DFT results

According to transition-state theory on HSE06-D3(BJ)//r²SCAN+rVV10, ethanol adsorbed on amorphous WO3 with 4.1 OH per nm² (a model of tungsten's native oxide) (1.46 nm² cell) (remark: not checked against measurements; one patch of a glass that a learned potential made) has an Arrhenius desorption activation energy of the intact molecule at 250 °C of 0.75 eV, a log10 of the first-order rate constant for molecular desorption in s⁻¹ at 150 °C of 8.9, a log10 of the first-order rate constant for molecular desorption in s⁻¹ at 250 °C of 10.6, a log10 of the first-order rate constant for molecular desorption in s⁻¹ at 350 °C of 11.8 and a log10 of the first-order rate constant for molecular desorption in s⁻¹ at 450 °C of 12.6. At the r²SCAN-D4//ωB97X-D3(BJ) level, gaseous SiHFBr (name: bromofluorosilyl radical) (remark: not checked against measurements) shows a VIE of 9.13 eV, an EA_vert of 1.19 eV, an adiabatic EA of 2.00 eV and a first VDE of the corresponding monoanion of 2.64 eV. According to HSE, Rh3La7 [P63mc] (DFT-r2SCAN optimised crystal structure) has a ballistic conductance per unit area across the (0001) plane of 0.281 ×10¹⁵ S/m², a ballistic conductance per unit area across the (10-10) plane of 0.233 ×10¹⁵ S/m², a ballistic conductance per unit area across the (11-20) plane of 0.235 ×10¹⁵ S/m² and a ballistic conductance per unit area across the (10-11) plane of 0.274 ×10¹⁵ S/m². According to HSE06 + Boltzmann transport with a constant relaxation time, PdZrSb [Pnma] (crystal structure from r2SCAN, cell edges b, a, c in order of increasing length) (remark: the same calculation in r2SCAN missed its lab check on Hall coefficients for a constant mean free path) has a low-field ordinary Hall constant at 295 K for a field applied along the a direction (positive if hole-like) of 13.5 ×10⁻¹⁰ m³/C, an ordinary Hall coefficient R0 at 295 K in a weak field parallel to b (negative for electron-like carriers) of 5.44 ×10⁻¹⁰ m³/C, a low-field ordinary RH (295 K, H ∥ c) of 10.5 ×10⁻¹⁰ m³/C and a directionally averaged low-field Hall coefficient R0 at T = 295 K of 9.80 ×10⁻¹⁰ m³/C.